We ran PBEsol ΔSCF on r²SCAN+rVV10 geometries on a Hf atom (in C2H6HfO2; bonded to 2 O, and to 3 O of the surface) of the adsorbed product of the step O-H* + O-Hf(OMe)3* → (O)2Hf(OMe)2* + MeOH (earlier: Hf(OMe)4 monomer binds at O-H and loses OMe as MeOH) on hydroxylated monoclinic HfO$_{2}$($\bar{1}$11) surface (2.3 terminal OH/nm², 2.3 bridging OH/nm²) (surface coverage 0.76 nm⁻²) (remark: its lab check passed, but had no case like this; the product may have lower forms; less sure for a transition metal in a compound) and found that its core-level Hf 4f7/2 binding-energy shift (relative to the substrate's own line) is -0.22 eV.